| Crystal | Space group | Case | Method | Result |
|---|---|---|---|---|
| Nb₃Te₄V₂ | Cm, monoclinic | - | HSE06 | density of states within about 0.2 eV of the Fermi level 0.477 states/eV per atom |
| carbon diselenide (CSe₂) | Pa3̄, cubic | pressure: 6 GPa | LDA | mean electron effective mass 1.42 electron masses |